Computed values

| formula | symmetry | system | method | minimum optical phonon frequency ω_min at the Γ point (imaginary modes negative) [cm^-1] |
|---|---|---|---|---|
| hexagonal PtMn3 | P63/mmc | on the lattice of Mn3Pb | MACE-MPA-0 (machine-learned potential) | 45.04 |